DFT results

| compound | symmetry | case | functional | remark | result |
|---|---|---|---|---|---|
| (La, Li) co-doped anatase TiO2 (2 La_Ti + 2 Li_i in 8 f.u.) | - | most stable ordering identified (P-1), optimized at zero stress | DD-PBE0 on r²SCAN+rVV10 geometries | not checked against measurements; the anatase cell is partly reconstructed | theoretical VBM–CBM gap 3.66 eV |
| β-Si3N4(0001) with 6.0 OH/nm² and 6.0 NH/nm² | - | (cyclopentadienyl)tris(dimethylamido)hafnium adsorbed, surface cell area 1.50 nm² | transition-state theory on optB88-vdW//r²SCAN+rVV10 | not checked against measurements; the slab has a lower form | Arrhenius parameter Ea of molecular desorption at 250 °C 0.78 eV; log10 k_des (k_des in s⁻¹) for desorption of the intact molecule at 150 °C 9.7; log10 k_des (k_des in s⁻¹) for desorption of the intact molecule at 250 °C 11.5; log10 k_des (k_des in s⁻¹) for desorption of the intact molecule at 350 °C 12.7 |
| low-density amorphous structure of InGaZnO4 at 5.53 grams per cubic centimetre | - | O atom (bonded to 3 Ga at 1.89 to 1.92 Å), pristine, quenched model 4 | r2SCAN | such values missed their lab check; a learned potential made the glass | C_Q (e²qQ/h) of ¹⁷O 5.44 MHz; quadrupolar asymmetry parameter ηQ 0.22 |
| clean (001) surface of C54-type TiSi2 | - | reaction Hf(NMe2)4 → Hf(NMe2)3* + NMe2* (Hf(NMe2)4 = tetrakis(dimethylamido)hafnium) at a full inhibitor layer of bis(dimethylamino)dimethylsilane (bound by SiMe2(NMe2)2 → SiC4H12N* + C2H6N*; 1.3 per nm²), less one molecule per cell,, surface cell area 1.57 nm² | rev-vdW-DF2//r²SCAN+rVV10 | not checked against measurements; the slab has a lower form | apparent barrier (transition state vs. separated reactants) -2.42 eV; activation energy Ea referenced to the adsorbed state 0.49 eV; increase in TS energy caused by the inhibitor, relative to the uninhibited surface, each at its best site 0.19 eV; E(adsorbed products) − E(separated reactants) -2.77 eV |
| the gas-phase reaction Hf(CH3)2Cp2 + Si(O)(OSiH3)3 → Hf(CH2)(CH3)Cp2 + Si(OH)(OSiH3)3 | - | second reactant: a molecular model of a non-bridging oxygen, which is an Si-O radical; surface modeled: silica | ωB97M-V//ωB97X-D3(BJ) | not checked against measurements | ΔH of reaction at 298 K -101.7 kJ/mol; ΔrG(100 °C, 1 bar) -101.9 kJ/mol; ΔrG(200 °C, 1 bar) -102.6 kJ/mol; ΔrG(300 °C, 1 bar) -103.4 kJ/mol; ΔrG(400 °C, 1 bar) -104.4 kJ/mol |
| HF2⁻-induced splitting of In(OH)F(H2O)-OIn(OH)2(H2O) (In2O3 model cluster) at its In–O bond under aqueous conditions | - | microsolvated by 3 extra waters, 1 mol/L etchant, metal binds the entering ligand first | B3LYP-D4/C-PCM | this method missed its lab check; rough, as its top isn't a saddle; the metal has fewer neighbors than in many solids, so may react far more easily than its film; the metal may hold too few waters; ωB97M-V's barriers on metals are below measured ones; forms with a further bridge, which can be much lower, were left out | G(top) − G(bottom) at 25 °C for the two points that set the ωB97M-V barrier 32.3 kJ/mol |
| otherwise H-covered Si(001) with a (2×1) reconstruction | - | reaction PH3(g) → PH2* + H* (dissociative adsorption) at the two atoms of one dimer (bare Ge and bare Ge), 2.36 nm² supercell | transition-state theory on HSE06-D3(BJ)//r²SCAN+rVV10 | r2SCAN+rVV10 missed its lab check on barriers | log10 of the rate coefficient in s⁻¹ for crossing the barrier out of the adsorbed state at 800 °C 8.7; log10 of the rate coefficient in s⁻¹ for crossing the barrier out of the adsorbed state at 1000 °C 9.3 |
| gas-phase reaction Ge(OMe)4 + NH3 → Ge(NH2)(OMe)3 + MeOH | - | - | PBE0-D3(BJ) | not checked against measurements; the barrier from the reactants' complex may be much higher | enthalpy of activation at 298 K (one step, relative to separated reactants) 58.5 kJ/mol; entropy change from separated reactants to the transition state of one step (298 K, 1 bar) -163 J/(mol K) |
| unsupported (011) nanosheet comprising 8 cationic layers of orthorhombic Pbcn-ZrO2 | - | orientation given for a 5.0 × 5.6 × 5.2 Å bulk cell, each surface carrying 3 adsorbed H2O per 38 Å² | LDA on r²SCAN+rVV10 geometries | not checked against measurements | total energy of the corresponding bulk phase relative to the bulk m-phase (P21/c) 198.1 meV per cation |
| Cl_O defect in a-In-Ga-Zn-O with a cation ratio of In:Ga:Zn = 4:2:3 | - | O site with d(O–Zn) = 2.08 Å and d(O–In) = 2.11, 2.18, 2.21 Å in the defect-free cell | DD-PBE0 | a learned potential made the glass; not checked against measurements; one site in one model | reaction energy ΔE for V_O (charge 0) + ½Cl2 → filled site (charge +1) with EF at the conduction band minimum (negative if favourable) -1.03 eV; reaction energy ΔE for V_O (charge +2) + ½Cl2 → filled site (charge +1) with EF at the conduction band minimum (negative if favourable) -1.57 eV |
| SiBr2 adsorbed on Si-terminated TiSi(210) (axes b < c < a) | - | - | detailed balance with unit sticking on optB88-vdW//rev-vdW-DF2 | the same calculation in rev-vdW-DF2 missed its lab check on binding energies | base-10 logarithm of the desorption rate constant in s⁻¹ at 200 °C -10.3; base-10 logarithm of the desorption rate constant in s⁻¹ at 300 °C -5.6; base-10 logarithm of the desorption rate constant in s⁻¹ at 400 °C -2.3 |
| amorphous In-Ga-Zn oxide (In:Ga:Zn = 3:1:2) | - | O atom (bonded to 2 Ga and 1 Zn; 3.19 Å from the defect) at an O vacancy (charge 0; the missing O was bonded to 2 In and 2 Zn; nearest metals Zn at 1.7 Å, In at 2.0 Å, Zn at 2.3 Å, In at 2.5 Å and In at 3.2 Å) | r2SCAN | such values missed their lab check; a learned potential made the glass; it may ionize in a larger cell | C_Q (e²qQ/h) of ¹⁷O 5.34 MHz; quadrupolar asymmetry parameter ηQ 0.26 |
| amorphous Al2O3 with 7.2 OH per 100 Å² of surface | - | reaction C3H4F3S* + H* → CF3C2H4SH at a full inhibitor layer of CF3C2H4SH (bound by CF3C2H4SH + OH* → C3H4SF3* + H2O; 2.7 per nm²), surface cell area 1.11 nm² | r²SCAN+rVV10 | one patch of a glass that a learned potential made; the slab has a lower form | q_Bader of the reacting O atom at the transition state -1.60 e; q_Bader of the reacting Al atom at the transition state 2.56 e; q_Bader of the reacting H atom at the transition state 0.38 e; q_Bader of the reacting S atom at the transition state -0.53 e |
| the gas-phase ion-pair formation e⁻ + Sn(NH2)2 → Sn(NH2)⁺ + NH2⁻ + e⁻ | - | - | B2GP-PLYP-D3(BJ)//ωB97X-D3(BJ) | not checked against measurements | 0 K thermochemical limit for the reaction 9.12 eV |
| V2AlC MAX phase | P6_3/mmc | at the r2SCAN equilibrium geometry | PBEsol | - | resistivity–mean free path product for transport along a, constant-λ approximation 9.16 ×10⁻¹⁶ Ω m²; ρ₀λ product along c (constant mean free path approximation) 31.0 ×10⁻¹⁶ Ω m²; ρ×λ figure of merit (constant mean free path, from the isotropic average of the conductivity tensor) 12.0 ×10⁻¹⁶ Ω m² |
| Na adsorbed on free-standing monolayer 1T-PtSe2 | - | - | HSE06 | - | stable charge state at midgap Fermi level 1 e; highest thermodynamically stable charge state 1 e; minimum stable charge state 0.00 e |
| single Ru dopant replacing a host atom 1.8 Å under the Cu(100) surface | - | - | rev-vdW-DF2 | - | height h of Ru above the top atoms of the bare surface -1.69 Å; Ru off-centering distance 0.07 Å; r(Ru–nearest Cu) 2.54 Å; net Bader charge of Ru -0.20 e; max. host atom displacement 0.07 Å |
| dissociation of adsorbed CH3CCH2 into CH2CCH2* and H* on Si-terminated NiSi2(111) | - | - | rev-vdW-DF2 | not checked against measurements | reaction energy relative to isolated adsorbed species, without coadsorbate interactions 0.00 eV |
| 4H-SiC | P63mc | interstitial N next to interstitial N, 4H polytype, charge +1, spin 1/2, about C1 symmetry, nucleus: C with 2 N at 1.39 to 1.43 Å and 3 Si at 1.90 to 2.24 Å, 1.43 Å from the atom with the most spin | r²SCAN on HSE06 geometries | this charge is never the stable one | local spin population from Voronoi analysis 0.147 electrons |
| SOCl2 on an isolated monolayer of MoS2 | - | coverage 0.72 × 10¹⁴ cm⁻², molecular state | rev-vdW-DF2//r²SCAN+rVV10 | not checked against measurements | energy of adsorption, negative when adsorption is favorable -0.35 eV |
| Ti(N(CH3)2)(NH2)* + H* → Ti(NH2)* + HN(CH3)2* on the N/Ti-terminated TiN(100) surface | - | - | RPBE//rev-vdW-DF2 | this method puts whole depositions too far uphill | reaction energy relative to isolated adsorbed species, without coadsorbate interactions 0.98 eV |
| a stack of monoclinic HfO2(010) between W(110) electrodes | - | interface 2 | PBEsol | one small model of the interface; the same calculation in HSE06 failed its lab check | n-type Schottky barrier height (metal Fermi level to oxide CBM) 1.17 eV |
| hydroxylated (111) surface of bixbyite In2O3 with a bridging OH density of 3.4 nm⁻² | - | band of the O-H stretch of OH bonded to three In (3 modes per cell), 1.8 nm² surface cell | rev-vdW-DF2 | - | average bond length for the stretching mode 0.974 Å |
| amorphous In-Ga-Zn oxide (In:Ga:Zn = 1:3:2) | - | Ga atom (neighbours O at 1.82, 1.84, 1.84 and 1.86 Å; nearest metal Zn at 2.99 Å; 4.49 Å from the defect) at an O vacancy (charge +1; the missing O was bonded to 2 Ga and 2 Zn; nearest metals Zn at 1.6 Å, Ga at 1.8 Å, Ga at 2.3 Å, Zn at 2.4 Å and Ga at 3.4 Å) | LAK on r²SCAN geometries | not checked against measurements; a learned potential made the glass; the isotropic part lacks core polarization; this form is never the stable one in HSE06 | Ga-69 isotropic HFCC 43.5 MHz; smallest-magnitude principal value of the ⁶⁹Ga hyperfine tensor 41.2 MHz; ⁶⁹Ga HFC tensor principal value of intermediate magnitude 41.4 MHz; principal ⁶⁹Ga hyperfine coupling constant of largest magnitude 47.9 MHz |
| amorphous In-Ga-Zn oxide (In:Ga:Zn = 1:4:1) | - | O atom (bonded to 3 Ga; 3.04 Å from the defect) at an O vacancy (charge 0; the missing O was bonded to 1 In and 1 Ga; nearest metals Ga at 1.6 Å, In at 1.7 Å, Ga at 2.8 Å, Zn at 3.0 Å and Ga at 3.7 Å) | r2SCAN | not checked against measurements; a learned potential made the glass; with the core hole its sign may differ | initial-state O 1s core-level shift (CLS) from the mean O binding energy in the defect-free film -0.44 eV; initial-state O 1s core-level binding energy shift relative to the same atom in the defect-free structure 0.10 eV |
| reaction CoCp(CO)2* → Co(cyclo[CCHCHCHCH])(CO)2* + H* on Al/Co-terminated CoAl(110) | - | - | harmonic transition-state theory on optB88-vdW//rev-vdW-DF2 | the same calculation in rev-vdW-DF2 missed its lab check on barriers; it probably has a faster way to split | base-10 logarithm of the per-site reverse rate constant in s⁻¹ at 300 °C and unit coverages 6.8; log10 γ at 300 °C, γ = reaction probability per gas-surface collision 0.0 |
| gaseous SnMe3(CH2Ph) | - | name: (benzyl)trimethyltin | ωB97X-D3(BJ) | - | Sn Hirshfeld charge 0.51 e; charge per CH3 ligand (Hirshfeld) -0.13 e; Hirshfeld charge on the benzyl ligand -0.13 e |
| amorphous InGaZnO_x (In/Ga/Zn molar ratio 1/3/6) | - | Ga atom (bonded to 4 O; 3.37 Å from the defect) at interstitial H (charge -1; as a hydroxyl; nearest metals Ga at 2.3 Å, Zn at 2.4 Å, Zn at 2.5 Å, Zn at 2.6 Å and Zn at 2.6 Å) | HSE06 on r²SCAN geometries | such values missed their lab check; a learned potential made the glass; metals trap two of the electrons, and in HSE06 such forms are almost never as stable as charge +1; includes a lasting rearrangement of the glass | ⁷¹Ga NMR quadrupolar coupling parameter C_Q -13.1 MHz |
| the gas-phase reaction RuF5 → RuF4 + F | - | - | r²SCAN-D4//PBE0-D3(BJ) | not checked against measurements | molar reaction enthalpy at 298 K 296.4 kJ/mol |
| gaseous IrH(CO)2⁻ | - | doublet, anion of: dicarbonylhydridoiridium | ωB97X-D3(BJ) | - | min. Hirshfeld spin on one CO ligand 0.08; max Hirshfeld ρ_spin on one CO ligand 0.23 |
| C on O's site in free-standing monolayer SnO | - | - | HSE06 | such values missed their lab check | transition level ε(0/−) measured from the VBM 1.76 eV; transition level ε(0/−) measured down from the CBM 2.23 eV; (0/-1) charge transition level relative to the vacuum level -4.34 eV; transition level ε(−/2−) measured from the VBM 2.98 eV; transition level ε(−/2−) measured down from the CBM 1.01 eV; (-1/-2) charge transition level relative to the vacuum level -3.12 eV |
| 3C-SiC (F-43m) with Bi on 1.56% of the C sites (7.6×10²⁰ cm⁻³) | - | periodic array of neutral dopants, at the undoped r2SCAN lattice, no spin-orbit coupling | r2SCAN | not checked against measurements; the valence band edge is ill-defined | theoretical mean energy of the Bi p level in the gap (above the valence band edge) 0.27 eV; theoretical bottom of the Bi p level in the gap (above the valence band edge) -0.24 eV; theoretical top of the Bi p level in the gap (above the valence band edge) 0.55 eV; fractional occupation of the Bi p impurity level within the gap 100 %; share on Bi of the Bi p level in the gap 27 % |